Crystal  Space group  Case  Functional  Remark  Result
MoP  P-6m2  Ag diffusion via vacancies, replacing phosphorus, with a phosphorus-site vacancy as its partner  optB86b-vdW on r2SCAN geometries  the same calculation in r2SCAN missed its lab check  Q at fixed vacancy concentration 1.73 eV
reaction Rh(C2H4)2(acac)* + O* → Rh(CH3C(O)CHC(CH2)O)(C2H4)2* + OH* on Rh(111) precovered with 7.6 O per nm²  -  1.57 nm² cell, acac: acetylacetonate  RPBE//rev-vdW-DF2  the layer has a lower arrangement that the search missed; the layer rearranges into a higher form than its reference, and a lower one may exist; the search may have missed a lower arrangement of the layer; it binds differently on the clean surface; the clean surface's cell may differ in width  difference in gas-referenced transition-state energy between the covered and clean surfaces (covered − clean) 2.29 eV